Calculated properties

compound & system & theory & remark & mean optical permittivity \\
\hline
oxygen-deficient tetragonal ZrO$_2$ (P42/nmc), 1.56% of O sites vacant with no charge compensation & constrained to polar-phase (111) (ε$_{biaxial}$ = 0%), own most stable orientation, Zr$_{32}$O$_{63}$ per cell & LDA & not checked against measurements & 5.86 \\